r²SCAN+U+rVV10 gives PdV2F12 [R-3] an exfoliation energy per unit area of 14.4 meV/Å². DD-r²SCANH with spin-orbit coupling gives KGaH3 [P21/c] a calculated VBM–CBM gap of 5.77 eV. r²SCAN predicts that NaRh3Ga2 [P-3m1] has a formation energy from the elements of -0.41 eV/atom. r²SCAN gives the (102) surface of ZrAsP [Pnma] a surface energy per unit area of 1.23 J m⁻².